DFT results

PBEsol on rescaled r2SCAN geometries gives an interstitial nitrogen atom paired with a substitutional phosphorus atom on the copper site in Cu [Fm-3m, no. 225] (supercell with 108 lattice sites) (remark: not checked against measurements) an Eb of the most stable configuration found (Eb > 0 for attraction) of 0.448 eV.